crystal, system, functional, remark, distance from F to its nearest bonded Zn neighbour [angstrom], maximum bond distance r_max(F–Zn) [angstrom]
fluorinated ZnO(10-10) (wurtzite) with F at 11.9 per nm², "surface F atom (bonded to 3 Zn; 3.0 Å below the adsorbate-free surface's top heavy atom; one of 2 alike) beside reacted BCl3 (split into BCl2 (on O) and Cl (on Zn)), 0.75 nm⁻² coverage", r2SCAN+rVV10, "the surface is metastable, as it has a lower form; other products may be lower", 1.98, 2.14